Compound  Space group  Theory  Formation energy [eV per atom]
Cd2TeS  Pna21  r2SCAN+rVV10  -0.64
K4Nb9O16  Fmm2  r2SCAN meta-GGA  -2.50
CeIn7(BO3)8  R-3  r2SCAN meta-GGA  -2.40
Li2CdTe2  P3m1  r2SCAN+rVV10  -0.88
NaTi4Ta14Re16Bi4  P4/mmm  r2SCAN meta-GGA  -0.45
MgAl4N4  R-3m  r2SCAN meta-GGA  -1.26
Mg4HgS5  R3m  HSE06 hybrid DFT  -1.30
eta-carbide-type Ti4Ir2O  -  r2SCAN meta-GGA  -1.43